Simulation summary

Within PET-OMat-S (machine-learned potential), ordered Ca0.5Sr0.5Cd (R3m, No. 160) (remark: doubtful: it relaxed to a cell whose proportions differ from the given one's by over 8%) is found to have a volume of 35.1 Å³/atom.